Computed values

formula  system  method  remark  log10 of the rate constant of crossing the barrier in s⁻¹ (from the adsorbed state, 300 °C)  log10 of the rate constant of crossing the barrier in s⁻¹ (from the adsorbed state, 400 °C)
(101)-oriented alpha-cristobalite SiO2 with a silanol number of 4.9 OH/nm2 (all single silanols)  reaction O-InMe(dmp)* + NH3 → O-In(NH2)(dmp)* + CH4 (co-reactant's ligand exchange; following O-H* + InMe2(dmp) → O-InMe(dmp)* + CH4; the grafted In is bonded to one O of the surface; dmp = 3-dimethylaminopropyl), 1.63 nm² cell  transition-state theory on HSE06-D3(BJ)//r2SCAN+rVV10 with a ωB97M-V cluster correction  r2SCAN+rVV10 missed its lab check on barriers; a higher saddle may lie on the way  0.7  2.4